Computed values

With PET-OMat-S (machine-learned potential), we obtain for manganese at the scandium position (Mn_Sc) in MgSc2Si2 [P4/mbm] (substituted fraction x = 1/12) a substitution energy of 2.4 eV.
With HSE06, we obtain for a neutral vanadium-site vacancy (v_V) (site 2 of 4) in CaV4O8 [P1] (26-atom cell, μi = μi(pure element)) (remark: doubtful: it includes the strain energy of another functional's geometry) a formation energy of 4.5 eV.
Calculations on MnAu2Ag6(001) [C2/m] (12.1-Å-thick slab) with HSE06 (remark: doubtful: it includes the strain energy of another functional's geometry) yield a surface energy of 0.8 J/m2.
With MACE-MPA-0+D3(BJ) (machine-learned potential), we obtain for Be2Nd2SiO7(100) [P-421m] (3.7-Å-thick slab) a surface energy of 1.6 J/m2.
Calculations on a neutral oxygen-site vacancy (V_O) (site 4 of 8) in Mg3Ga2GeO8 [Cm] (28-atom cell, μi = μi(pure element)) with PBEsol yield a formation energy of 5.6 eV.
Calculations on an atomically thin sheet of Zr3S2Se4 [C2/m] (3 layers thick) with vdW-DF yield a hole mass (harmonic mean over directions) of 0.194 m_e.
Calculations on RbPS3(110) [Immm] (16.1-Å-thick slab) with HSE06 yield a calculated band gap of 3.0 eV.
With r2SCAN+rVV10, we obtain for germanium at the aluminum position (Ge_Al) (8-fold site) in MnIr2Al3 [P4/mmm] (substituted fraction x = 1/12) a density of states within about 0.4 eV of the Fermi level of 0.269 states/eV per atom, a spin polarisation near the Fermi level of -24.22 %, a net spin moment of the cell of 10.99 μB and a largest spin moment on one atom of 3.038 μB.
Calculations on Sr2Ag2In(100) [P4/mbm] (8.1-Å-thick slab) with LDA yield a work function of 2.2 eV.
Calculations on Ag2CuAl2(010) [Imm2] (3.8-Å-thick slab) with SCAN+rVV10 yield a work function of 4.2 eV.
Calculations on Cr2Fe5 [I4/mmm] with v2-sregTM yield a net magnetic moment of 1.6 μB/atom.
Calculations on ordered Zn0.75Cd0.25Se0.125Te0.875 [Pmm2] with Stillinger-Weber (force field) yield a volume of 29 Å³/atom.
Calculations on mercury at the aluminum position (Hg_Al) (next to 9 Al and 3 Pt) in PtCu3Al3 [R3m] (substituted fraction x = 1/12) with r2SCAN yield a substitution energy of 1.6 eV.
With r2SCAN+rVV10, we obtain for bismuth at the germanium position (Bi_Ge) in monoclinic manganese metagermanate (substituted fraction x = 1/8) (remark: not the ground state) a calculated widest gap near the Fermi level of 0.642 eV and a calculated gap between filled and empty levels of 0.321 eV.
Calculations on WMo2S5Te [P3m1] with PBE0 yield a calculated widest gap near the Fermi level of 0.898 eV and a calculated gap between filled and empty levels of 0.898 eV.
With r2SCAN+D3(BJ)-ATM, we obtain for carbon at the boron position (C_B) in BaScB2O6 [R-3] (substituted fraction x = 1/8) a substitution energy of 0.5 eV.